{"compound": "Y₄GeN₃", "space_group": "P6₃/mmc, hexagonal", "method": "DFT-r2SCAN", "heat of formation [eV atom⁻¹]": -1.64}
{"compound": "RaTi₂O₅", "space_group": "Pnma, orthorhombic", "method": "DFT-HSE06", "heat of formation [eV atom⁻¹]": -3.20}
{"compound": "NbMo₂Re", "space_group": "F4̄3m, cubic", "method": "DFT-r2SCAN", "heat of formation [eV atom⁻¹]": -0.15}
{"compound": "Sn₈(CNTe)(SCN)₇F₈", "space_group": "Cm, monoclinic", "method": "HSE06+D3", "heat of formation [eV atom⁻¹]": -0.54}
{"compound": "ScNiCu2", "space_group": "I4/mmm", "method": "DFT-r2SCAN", "heat of formation [eV atom⁻¹]": -0.25}
{"compound": "La₃₅YMo₆O₇₂", "space_group": "P1, triclinic", "method": "DFT-r2SCAN", "heat of formation [eV atom⁻¹]": -3.44}
{"compound": "Sc₇CrV₈O₃₂", "space_group": "C2, monoclinic", "method": "DFT-r2SCAN", "heat of formation [eV atom⁻¹]": -3.01}
{"compound": "NaTbSe₂", "space_group": "R3̄m, rhombohedral", "method": "rev-vdW-DF2", "heat of formation [eV atom⁻¹]": -1.74}
{"compound": "Mg₄Te₃Se", "space_group": "P4̄3m, cubic", "method": "r2SCAN+rVV10", "heat of formation [eV atom⁻¹]": -1.12}
{"compound": "TbAgGa₂", "space_group": "Cmcm, orthorhombic", "method": "DFT-r2SCAN", "heat of formation [eV atom⁻¹]": -0.53}
{"compound": "Ta₁₁RuSi₂₄", "space_group": "C2, monoclinic", "method": "DFT-PBEsol", "heat of formation [eV atom⁻¹]": -0.57}
{"compound": "PrHgTl", "space_group": "P6̄2m, hexagonal", "method": "DFT-r2SCAN", "heat of formation [eV atom⁻¹]": -0.46}